Computed values

crystal  case  functional  remark  Gibbs free energy barrier at 80 °C (largest rise from the reactants or any preceding minimum) [kJ/mol]  log10 of the per-bond transition state theory rate in s⁻¹ at 80 °C in 1 M etchant
OH⁻-mediated Si–N bond breaking in the Si(OH)3-NH2 cluster model of silicon nitride in water  1 further explicit water, etchant at 1 mol/L, associative path  ωB97M-V/SMD//B3LYP-D4  this method missed its lab check; the change with temperature is unreliable; with so few waters the separated reactants lie too high, so the etchant seems too reactive; ωB97M-V's Si-N barriers are far below those from measured etch rates  47.5  5.8
Si-H bond cleavage in SiH(SiH3)2-H (Si cluster model) by aqueous HF  microsolvated by 3 extra waters, 1 mol/L etchant, associative route  ωB97M-V/SMD//B3LYP-D4  this method missed its lab check; the change with temperature is unreliable  94.8  -1.2